Simulation summary

When Hf4GaPb (space group I422) is calculated with DFT-r2SCAN, the lowest zone-center optical phonon frequency (negative if imaginary) is 53.34 cm⁻¹. We ran HSE12s on Ni2PdIn (space group P4/mmm) (remark: doubtful) and found that its lowest zone-center optical phonon frequency (negative if imaginary) is 110.1 cm⁻¹.